Calculated properties

According to SevenNet-0 (machine-learned potential), Rb3LuCl6 (space group R-3) (remark: without LO-TO splitting) has a highest-frequency Γ mode without LO–TO splitting of 260 1/cm.
At the r2SCAN+SOC level, Ti3Mo5 (space group P-4m2) shows a volume per atom of 15.7 Å³ per atom.